{"compound": "LaScS2 (lanthanum scandium sulfide)", "space_group": "R3m, rhombohedral", "method": "DFT-r2SCAN", "width of the hyperbolic region [eV]": 0.00, "avg. Im ε_inter for λ from 800 to 2500 nm": 37}
{"compound": "intermetallic Ba2Pd4InSn3", "space_group": "P-4m2, tetragonal", "method": "DFT-r2SCAN", "width of the hyperbolic region [eV]": 0.00, "avg. Im ε_inter for λ from 800 to 2500 nm": 36}